Computed values

ZrTa2N (P4/nmm), dilute Ga dopant
functional: r²SCAN
heat of solution of Ga on Ta's site: -0.07 eV
heat of solution of Ga on Ta's site at saturation: 0.85 eV
change of volume by one atom of Ga on Ta's site: -3.0 Å³